Sc substituting for Al paired with an N vacancy at the 180° domain wall on (11-20) in wurtzite AlN, the armchair inversion boundary, charge +1, defect at (0.333, 0.667, 0) and (-0.333, 0.333, 0) of the non-polar parent's cell, one defect per 107 Å² of wall, wall moving held flat by r²SCAN+rVV10 (remark: not checked against measurements; uncorrected for its images' field, which can attract the wall) => highest overall climb for the wall to pass the defect (easier direction) 2.336 eV, highest overall climb for the wall to pass the defect (harder direction) 2.378 eV